First-principles data

crystal  symmetry  case  method  remark  result  measured
monoclinic Mo₂Er₂C₃  C2/m  -  r2SCAN+SOC  The undoped crystal's own electrons and holes change the coefficient by 10 μV/K or more up to 10²¹ per cm³ at 300 K, up to 10²¹ at 600 K and up to 10²¹ at 900 K, and the second set's often at heavier doping and lower temperature too. Those values, of which some even have their sign reversed, hang on the overlap, and on giving electrons and holes the same relaxation time. r2SCAN can close a real gap  undoped Seebeck coefficient (300 K) -10 μV/K; undoped Seebeck coefficient (600 K) -15 μV/K; undoped Seebeck coefficient (900 K) -15 μV/K  -
monoclinic Cr₃Te₄  C2/m  -  GGA-PBEsol  -  current weighted mean free path at 300 K 6.4 nm; currents spin polarisation towards the majority 13 %  -
Ca2TiO4  Fddd  at 600 K  r²SCAN  -  lattice thermal conductivity (a) 2.2 W/(m K); lattice thermal conductivity (b) 3.1 W/(m K); lattice thermal conductivity (c) 3.3 W/(m K)  -
BiMn2O5  Pbam  -  r2SCAN+U  -  theoretical least direct gap 1.68 eV; theoretical band gap with spin-orbit coupling 1.50 eV  band gap 1.2 eV (approximate value)
monoclinic SnPt₂Se₆  C2/m  300 K  r2SCAN+rVV10  -  lattice thermal conductivity (a) 2.5 W/(m K); lattice thermal conductivity (b) 32 W/(m K); lattice thermal conductivity (c) 18 W/(m K)  -
orthorhombic TiP₂S₆  Fdd2  -  r²SCAN  -  highest mode slope 12.0 cm-1/GPa; highest mode Gruneisen parameter 0.21; least Gruneisen parameter of modes from 50 cm-1 -0.2; bulk modulus 11 GPa  -
stannite SnCdCu₂S₄  -  -  r²SCAN  without LO-TO splitting  top optical phonon 346 cm⁻¹  -
monoclinic Ga₇BN₈  Cm  600 K  r²SCAN  -  median free path (heat carriers) 70 nm; median speed (heat carriers) 4.1 km/s; median lifetime (heat carriers) 13 ps  -